Computed values

| crystal | space group | functional | result |
|---|---|---|---|
| Ir5Pt3 | P4/mmm | r²SCAN | crystal density 21.95 g cm⁻³; average nearest-neighbor distance ⟨d<sub>NN</sub>⟩ 2.700 Å; lattice constant a 2.741 Å; lattice parameter c 15.57 Å; average distance from the Pt site to its 12 nearest neighbors 2.765 Å |
| monoclinic Y4BNS2 | P2/m, No. 10 | r²SCAN | crystal density 4.828 g cm⁻³; average nearest-neighbor distance ⟨d<sub>NN</sub>⟩ 2.602 Å; lattice constant a 6.495 Å; lattice constant b 3.701 Å; lattice parameter c 6.716 Å; β angle of the conventional unit cell 108.7 deg |
| LiBTiO<sub>4</sub> | I-4 | r²SCAN | crystal density 2.860 g cm⁻³; average nearest-neighbor distance ⟨d<sub>NN</sub>⟩ 1.605 Å; lattice constant a 4.583 Å; lattice parameter c 7.166 Å; average distance from the Li site to its 4 nearest neighbors 2.019 Å |
| Ga<sub>2</sub>Al<sub>2</sub>Te<sub>3</sub>S<sub>3</sub> | Cm | r²SCAN+D3(BJ) | crystal density 4.598 g cm⁻³; average nearest-neighbor distance ⟨d<sub>NN</sub>⟩ 2.393 Å; lattice constant a 20.32 Å; lattice constant b 3.871 Å; lattice parameter c 6.178 Å; β angle of the conventional unit cell 91.70 deg |